Within vdW-DF3-opt2, Ca4PtAu in #15 (remark: doubtful: it includes the strain energy of another functional's geometry) is found to have a formation energy of -0.7 eV per atom. CoNi3B4 in #8 was studied in DFT (PBEsol), where its formation energy equals -0.3 eV per atom. Cs2Ca2PAs in P4mm was studied in DFT-LDA (remark: doubtful: it includes the strain energy of another functional's geometry), where its formation energy equals -0.9 eV per atom. A neutral Te vacancy (site 6 of 6) in MgCd4HgTe6 in #8 (36-atom supercell, elemental reference states) was studied in r²SCAN+D3(BJ)-ATM (remark: doubtful: it includes the strain energy of another functional's geometry), where its formation energy equals 2.2 eV. Within HSE06+D3(BJ), a sheet of Bi2O2BrI in P4mm (1 layer) (remark: doubtful: it includes the strain energy of another functional's geometry) is found to have a formation energy of -1.1 eV per atom. Within HSE06 hybrid DFT, a (100)-cut slab of RhNi3 (film thickness ca. 8 Å, {0001} surface in the underlying hexagonal setting, Pd substitution at the outermost Ni positions) is found to have a theoretical band gap of 0.0 eV. Ba2CoAgN in #123 was studied in DFT (PBEsol), where its density of states within about 0.4 eV of the Fermi level equals 0.488 states/eV per atom. A nanosheet of ordered HfS1.5Te0.5 in #6 (1-layer-thick film) was studied in r²SCAN+rVV10, where its theoretical smallest direct gap equals 0.387 eV. A (001) slab of MgHfSb in #129 (slab thickness = 14.7 Å) was studied in HSE06 hybrid DFT, where its work function equals 3.9 eV. Within vdW-DF3-opt2, TaNi5 in #12 is found to have a density of states within about 0.2 eV of the Fermi level of 0.788 states/eV per atom. Within DFT (PBEsol), a (11-20) slab of BaCuBi in #187 (slab thickness = 4.6 Å) is found to have a surface energy of 0.6 J/m². Within HISS, the (101) surface of ZrCo2Ni4 in I4/mmm (11.0 Å film) is found to have a magnetic moment of 0.9 μB per atom. A (110) slab of MoNiAu2 in #99 (slab thickness = 5.8 Å) was studied in HSE06 hybrid DFT, where its density of states within about 0.2 eV of the Fermi level equals 0.640 states/eV per atom. Within r²SCAN+rVV10, a (010) slab of MgY3Pd2CuAl2 in #38 (slab thickness = 18.5 Å) is found to have a density of states within about 0.2 eV of the Fermi level of 0.629 states/eV per atom. Within DFT (PBEsol), NaMg2AlS4 in #121 is found to have a bulk modulus of 45 GPa. The (11-20) surface of SrCuBi in P63/mmc (4.6 Å film) was studied in HSE06 hybrid DFT, where its ionization energy equals 4.1 eV. Within HSE06 hybrid DFT, P substituting for S in Y6ZnTe3S2 in C2/m (1 in 6) is found to have a substitution energy of 0.5 eV. Within TPSSh, Ir incorporated on the Cu sublattice in stannite-type Cu2HgSiTe4 (1 in every 8 substituted) is found to have a theoretical gap between filled and empty levels of 0.000 eV. A (11-20) slab of CdGaAsS in #160 (slab thickness = 12.1 Å) was studied in DFT-LDA (remark: doubtful: it includes the strain energy of another functional's geometry), where its surface energy equals 0.7 J/m². A neutral Sb vacancy in LaIrSb in #157 (27-atom supercell) was studied in DFT (PBEsol), where its density of states within about 0.4 eV of the Fermi level equals 0.415 states/eV per atom. Bi incorporated on the Si sublattice (5-fold site) in Ca2Pt7GaSi3 in #119 (1 in every 6 substituted) was studied in DFT (PBEsol), where its density of states within about 0.4 eV of the Fermi level equals 0.329 states/eV per atom. Within r2SCAN meta-GGA, a (100) slab of TaMoO4 in #65 (slab thickness = 13.9 Å) is found to have a theoretical band gap of 0.0 eV. Within DFT (PBEsol), a (10-10) slab of MgPdF6 in #148 (slab thickness = 4.3 Å) is found to have an electron affinity of 8.0 eV. Within MS1, ordered MoSTe0.5Se0.5 in #44 is found to have a density of states within about 0.4 eV of the Fermi level of 0.552 states/eV per atom. FrYS2 in #166 was studied in DFT (PBEsol), where its volume equals 29 Å³ per atom. Neutral antisite Ag on the Cu sublattice in AgCuIn4 in #66 (36-atom supercell) was studied in HSE06 hybrid DFT, where its density of states within about 0.4 eV of the Fermi level equals 0.306 states/eV per atom. Within rMS-RPBEl, Fe2Pt2Cu3Ni3 in #6 is found to have a magnetic moment of 0.8 μB per atom. Within DFT (PBEsol), a neutral Fe vacancy (next to 4 Fe, 7 Ni and 1 Pt) in Fe6PtNi5 in #65 (36-atom supercell) is found to have a density of states within about 0.4 eV of the Fermi level of 0.895 states/eV per atom, a spin polarisation near the Fermi level of -30.33 %, a net spin moment of the cell of 55.23 μB and a largest spin moment on one atom of 2.820 μB. A (001) slab of Ga2GeO5 in #63 (slab thickness = 14.4 Å) was studied in SevenNet-l3i5 (machine-learned potential), where its surface energy equals 1.0 J/m². Within r2SCAN meta-GGA, neutral N in an interstitial position in ScZr2Al in #123 (32-atom supercell, elemental reference states) is found to have a formation energy of -3.8 eV. Neutral antisite P on the N sublattice (site 2 of 2) in Ga2Al2N3P in #35 (32-atom supercell, elemental reference states) was studied in r2SCAN meta-GGA, where its formation energy equals 1.4 eV. Within DFT (PBEsol), Ti4Ag3AuZn8 in #139 is found to have a formation energy of -0.1 eV per atom.